Simulation summary

A surface O atom (bonded to 2 Al, and to Si of the adsorbate; level with the adsorbate-free surface's top heavy atom; one of 2 alike) beside the adsorbed product of the step O-H* + O-SiCl3* → (O)2SiCl2* + HCl (earlier: SiCl4 binds at O-H and loses Cl as HCl) on hydroxylated α-Al2O3(0001), with 15.3 bridging OH per nm² (coverage 0.73 per nm²) was studied in PBEsol ΔSCF on r2SCAN+rVV10 geometries (remark: its lab check passed, but had no case like this; the product may have lower forms), where its core-level O 1s binding energy (from the vacuum level of the adsorbate-free surface, calibrated to one measured line) equals 535.01 eV and its core-level O 1s binding-energy shift (relative to the substrate's own line) equals 0.67 eV. Within r2SCAN on HSE06 geometries, As on Ga's site in β-Ga2O3 (C2/m) (charge +1, spin 1/2, on the Ga site with 4 O at a mean 1.84 Å, about Cs symmetry, nucleus: O with 1 As at 1.80 Å and 2 Ga at 1.96 Å, 1.8 Å from the atom with the most spin) (remark: this charge is never the stable one; in a test radical the isotropic part was over 25% off the all-electron value) is found to have an isotropic ¹⁷O hyperfine coupling a of -164 MHz and an axial ¹⁷O hyperfine coupling b (A∥ = a + 2b) of -32.6 MHz.